First-principles data

r2SCAN, for the best-conducting or the mean polarisation predicts that LiCu₂Ge [Fm3̄m, #225] has a lowest plasmon energy for the most conductive or the average polarisation of 2.12 eV.
DFT-r2SCAN gives CaRh₄Ge₂ [P4₂/mnm, #136] an E_form of -0.63 eV atom⁻¹.
DFT-r2SCAN predicts that the Hf₆ON(112̄3) surface [R3̄, #148] has a vacuum work function of 3.90 eV.
r2SCAN, quasi-harmonic to first order predicts that CaDyScSe4 [P2/m] has a mean linear thermal expansion coefficient at 300 K from r2SCAN of 10.9 ppm/°C, a r2SCAN average linear TEC in the range 300–1000 K of 11.4 ppm/°C, a r2SCAN-calculated mean Grüneisen constant at 300 K of 1.071 and a constant-volume thermal pressure coefficient at 300 K from the r2SCAN functional of 1.55 MPa/K.
r2SCAN+rVV10 predicts that ThSn₂ [Cmcm, #63] has a shear modulus of elasticity of 44 GPa and a Young's modulus of 112 GPa.
DFT-HSE06 gives Ca2LaAgF8 [I4/mmm] (temperature: 300) a BTE-calculated κ_latt in the direction of easiest heat flow at 300 K (DFT-HSE06) of 2.16 W/m-K, an orientation-averaged phonon thermal conductivity at 300 K excluding phonon-isotope scattering (BTE with the HSE06 hybrid functional) of 2.15 W/m-K, a 4-phonon scattering normalised by total scattering for heat-transporting modes at 300 K (phonon Boltzmann equation, HSE06 hybrid DFT) of 13.0 %, a κ-weighted median phonon MFP (HSE06, BTE, 300 K) of 13.2 nm, a lattice thermal conductivity along the a axis at 300 K from the Boltzmann transport equation with HSE06 of 2.16 W/m-K and a HSE06 phonon thermal conductivity in the b direction at 300 K from Boltzmann transport theory of 2.16 W/m-K.
the bands' velocities (r2SCAN, with PBEsol's spin-orbit correction) gives Hf6ON2 [P-31m] a ħω_p (r²SCAN) of 2.33 eV.
r2SCAN+rVV10 predicts that Ca₃YTi₄O₁₂ [Im3̄m, #229] has an a-axis plasma energy ħω_p of 2.59 eV, a plasma energy along the b direction of 2.59 eV, a plasma energy along the c direction of 2.59 eV and a maximum plasma frequency over all directions of 2.59 eV.